Computed values

Compound; Symmetry; Case; Theory; Remark; Calculated widest gap near the Fermi level [eV]; Calculated gap between filled and empty levels [eV]
Mg2C; Fm-3m; Rh substituting for Mg, 3.85% Rh; vdW-DF-cx; doubtful: the moment doesn't fit the electron count, so bands are partly filled on this k-mesh; 0.454; 0.000